{"formula": "Mg2GaPN4", "sg": "Pmn21", "case": "(001) in-plane biaxial strain of -1.6%", "xc": "HSE06 hybrid DFT", "computed band-gap energy [eV]": 4.26}
{"formula": "TiMo2GaC2", "sg": "P63/mmc", "xc": "DFT-LDA", "computed band-gap energy [eV]": 0.00}